Calculated properties

Within DFT-r2SCAN, ThNiAl (P6̄2m) (remark: metallic, and in good metals electrons carry most of the heat) is found to have a K/μ of 2.18, a longitudinal sound velocity of 4.39 km s⁻¹, a transverse acoustic velocity of 2.34 km s⁻¹, an average elastic wave velocity vm of 2.62 km s⁻¹, a Debye temperature of 290 K and a glass limit of κ_lat of 0.70 W/mK.
Within DFT-r2SCAN, Sc4AgGa2Al (R-3m) (remark: metallic, and in good metals electrons carry most of the heat) is found to have a K/μ of 2.39, a longitudinal sound velocity of 5.19 km s⁻¹, a transverse acoustic velocity of 2.69 km s⁻¹, an average elastic wave velocity vm of 3.01 km s⁻¹, a Debye temperature of 335 K and a glass limit of κ_lat of 0.82 W/mK.
CeCrB₄ (Pbam) was studied in DFT-r2SCAN (remark: metallic, and in good metals electrons carry most of the heat), where its K/μ equals 1.01, its longitudinal sound velocity equals 8.51 km s⁻¹, its transverse acoustic velocity equals 5.56 km s⁻¹, its average elastic wave velocity vm equals 6.09 km s⁻¹, its Debye temperature equals 835 K and its glass limit of κ_lat equals 2.3 W/mK.
Within r²SCAN+rVV10, AgCuZnGeTe₄ (I4̄) is found to have a K/μ of 2.60, a longitudinal sound velocity of 3.65 km s⁻¹, a transverse acoustic velocity of 1.84 km s⁻¹, an average elastic wave velocity vm of 2.06 km s⁻¹, a Debye temperature of 201 K and a glass limit of κ_lat of 0.44 W/mK.
Zr₃Mn₂Ag (P4/mmm) was studied in DFT-r2SCAN (remark: metallic, and in good metals electrons carry most of the heat), where its K/μ equals 2.33, its longitudinal sound velocity equals 4.46 km s⁻¹, its transverse acoustic velocity equals 2.33 km s⁻¹, its average elastic wave velocity vm equals 2.61 km s⁻¹, its Debye temperature equals 289 K and its glass limit of κ_lat equals 0.70 W/mK.
Within DFT-r2SCAN, FeSbTe (P21/c) is found to have a K/μ of 1.14, a longitudinal sound velocity of 4.45 km s⁻¹, a transverse acoustic velocity of 2.83 km s⁻¹, an average elastic wave velocity vm of 3.11 km s⁻¹, a Debye temperature of 334 K and a glass limit of κ_lat of 0.73 W/mK.
Li₈CoO₆ (P6₃cm) was studied in r²SCAN+U, where its K/μ equals 1.54, its longitudinal sound velocity equals 7.70 km s⁻¹, its transverse acoustic velocity equals 4.55 km s⁻¹, its average elastic wave velocity vm equals 5.04 km s⁻¹, its Debye temperature equals 714 K and its glass limit of κ_lat equals 2.1 W/mK.
Sr₂Pd₃ZnGe₄ (P4̄m2) was studied in DFT-r2SCAN (remark: metallic, and in good metals electrons carry most of the heat), where its K/μ equals 2.73, its longitudinal sound velocity equals 4.27 km s⁻¹, its transverse acoustic velocity equals 2.12 km s⁻¹, its average elastic wave velocity vm equals 2.38 km s⁻¹, its Debye temperature equals 262 K and its glass limit of κ_lat equals 0.65 W/mK.
V₆MoRu₅ (Cmmm) was studied in DFT-r2SCAN (remark: metallic, and in good metals electrons carry most of the heat), where its K/μ equals 2.19, its longitudinal sound velocity equals 6.59 km s⁻¹, its transverse acoustic velocity equals 3.51 km s⁻¹, its average elastic wave velocity vm equals 3.92 km s⁻¹, its Debye temperature equals 490 K and its glass limit of κ_lat equals 1.3 W/mK.
Sr₂CoRhO₅ (Cmc2₁) was studied in r²SCAN+U, where its K/μ equals 1.78, its longitudinal sound velocity equals 4.92 km s⁻¹, its transverse acoustic velocity equals 2.79 km s⁻¹, its average elastic wave velocity vm equals 3.10 km s⁻¹, its Debye temperature equals 394 K and its glass limit of κ_lat equals 1.1 W/mK.
Within DFT-r2SCAN, MgPdAu₄ (C2/m) (remark: metallic, and in good metals electrons carry most of the heat) is found to have a K/μ of 4.28, a longitudinal sound velocity of 3.50 km s⁻¹, a transverse acoustic velocity of 1.48 km s⁻¹, an average elastic wave velocity vm of 1.67 km s⁻¹, a Debye temperature of 194 K and a glass limit of κ_lat of 0.55 W/mK.
Within DFT-r2SCAN, Rh₄AuIn₃ (P4/mmm) (remark: metallic, and in good metals electrons carry most of the heat) is found to have a K/μ of 2.90, a longitudinal sound velocity of 4.61 km s⁻¹, a transverse acoustic velocity of 2.24 km s⁻¹, an average elastic wave velocity vm of 2.52 km s⁻¹, a Debye temperature of 296 K and a glass limit of κ_lat of 0.79 W/mK.
Within DFT-r2SCAN, Sc₅Rh₄Cu (P4/mmm) (remark: metallic, and in good metals electrons carry most of the heat) is found to have a K/μ of 2.25, a longitudinal sound velocity of 5.56 km s⁻¹, a transverse acoustic velocity of 2.94 km s⁻¹, an average elastic wave velocity vm of 3.29 km s⁻¹, a Debye temperature of 383 K and a glass limit of κ_lat of 0.98 W/mK.
Within r²SCAN+U, Ag₂FeO₄ (Fddd) is found to have a K/μ of 3.59, a longitudinal sound velocity of 4.47 km s⁻¹, a transverse acoustic velocity of 2.01 km s⁻¹, an average elastic wave velocity vm of 2.27 km s⁻¹, a Debye temperature of 286 K and a glass limit of κ_lat of 0.85 W/mK.
Within DFT-r2SCAN, CaYMgIn (F4̄3m) (remark: metallic, and in good metals electrons carry most of the heat) is found to have a K/μ of 1.49, a longitudinal sound velocity of 4.52 km s⁻¹, a transverse acoustic velocity of 2.69 km s⁻¹, an average elastic wave velocity vm of 2.98 km s⁻¹, a Debye temperature of 293 K and a glass limit of κ_lat of 0.60 W/mK.
Within r²SCAN+U+rVV10, Mg3MnBr8 (R-3m) is found to have a K/μ of 1.78, a longitudinal sound velocity of 3.07 km s⁻¹, a transverse acoustic velocity of 1.74 km s⁻¹, an average elastic wave velocity vm of 1.94 km s⁻¹, a Debye temperature of 193 K and a glass limit of κ_lat of 0.41 W/mK.